| Formula | Space group | System | Theory | Remark | Result |
|---|---|---|---|---|---|
| SrZn2Ga | R-3m | - | r2SCAN | without LO-TO splitting | ω_max(Γ) 199 1/cm |
| strontium hafnium selenide SrHfSe₃ | P1̄ | - | r2SCAN | - | E_form -1.80 eV per atom |
| lithium tin arsenide LiSnAs | R3̄m | - | PET-OMAD-S (machine-learned potential) | - | atomic volume 21.8 Å^3/atom |
| ordered Cd₀.₅Mg₀.₅S₀.₂₅Te₀.₅Se₀.₂₅ | Amm2 | - | r2SCAN | - | cell length a 4.398 angstrom; cell length b 8.830 angstrom; lattice constant c 12.30 angstrom; mass per unit volume 4.449 g/cm3; mean nearest-neighbour distance 2.613 angstrom |
| lithium tantalum oxide Li₇TaO₆ | R3 | ε_biax = +2.4% in the (0001) plane, all other strains zero | HISS | - | computed minimum direct energy gap 7.074 eV |
| Mn-Fe-Ni compound MnFe₂Ni | I4/mmm | +2% (001) biaxial strain | MEAM (force field) | without LO-TO splitting | ω_max(Γ) 234 1/cm |
| Ta-V-Mo compound TaVMo₂ | C2/m | - | r2SCAN | - | mean V-site bond distance (CN = 8) 2.727 angstrom |
| Ta-Pt-Ni compound TaPtNi₂ | I4/mmm | - | rMS-RPBEl | - | N(E) within ~0.2 eV of E_F 0.392 states/eV per atom; Fermi-surface average of v_F 4.437 10⁵ m/s |